With r2SCAN+rVV10, we obtain for Ba<sub>3</sub>Al<sub>2</sub>P<sub>4</sub> (space group No. 15) a vibrational free energy at 50 K of 36 meV atom⁻¹, a vibrational free energy at 100 K of 31 meV atom⁻¹, a vibrational free energy at 200 K of 13 meV atom⁻¹, a vibrational free energy at 298 K of -17 meV atom⁻¹, a vibrational free energy at 600 K of -147 meV atom⁻¹ and a vibrational free energy at 1000 K of -380 meV atom⁻¹.
Calculations on ZrTa(PO<sub>4</sub>)<sub>3</sub> (space group No. 161) with r²SCAN yield a vibrational free energy at 50 K of 93 meV atom⁻¹, a vibrational free energy at 100 K of 91 meV atom⁻¹, a vibrational free energy at 200 K of 83 meV atom⁻¹, a vibrational free energy at 298 K of 69 meV atom⁻¹, a vibrational free energy at 600 K of -6 meV atom⁻¹ and a vibrational free energy at 1000 K of -156 meV atom⁻¹.